First-principles data

At the r2SCAN+rVV10 level, the (100) facet of Ag₂BaGeS₄ (#121) shows a specific surface energy of 0.50 J m-2.

According to r²SCAN, the (01-12) facet of nickel scandium aluminum fluoride NiSc₈Al₇F₄₈ (#148) has a specific surface energy of 0.78 J m-2.

According to r2SCAN+rVV10, the (105) facet of hafnium titanium nitride Hf₂TiN (#71) has a specific surface energy of 2.40 J m-2.

At the r2SCAN+rVV10 level, the (210) facet of Ta-Ru compound Ta₄Ru (#87) shows a specific surface energy of 3.12 J m-2.

At the r²SCAN level, the (011) facet of Hf-Os compound Hf₃Os (#71) shows a specific surface energy of 2.06 J m-2.

At the r²SCAN level, the (131) facet of erbium gallium sulfide Er₃GaS₆ (#36) shows a specific surface energy of 0.70 J m-2.

According to r²SCAN, the (110) facet of Mn-Ag-Zn compound Mn₂AgZn₉ (#123) has a specific surface energy of 1.19 J m-2.

At the r²SCAN level, the (110) surface of AgHg2InTe4 (I-42m) shows a specific surface energy of 0.22 J m-2.

At the r²SCAN level, the (101) facet of molybdenum cobalt silicide Mo₁₁CoSi₂₄ (#1) (remark: may be polar) shows a specific surface energy of 1.83 J m-2.

At the r²SCAN level, the (001) surface of YCu9Sn2 (P4/mbm) shows a specific surface energy of 1.31 J m-2.

At the r²SCAN level, the (10-12) surface of Ti2CS (P63/mmc) shows a specific surface energy of 2.11 J m-2.

At the r²SCAN level, the (21-31) facet of Ac-Au-Zn compound AcAu₄Zn₆ (#187) shows a specific surface energy of 1.04 J m-2.